First-principles data

We ran DFT-r2SCAN on a (110)-oriented surface of tetragonal ordered NbW0.8Mo0.2 [P4/mmm, no. 123] (d_slab = 9.1 Å) and found that its work function φ is 4.62 eV.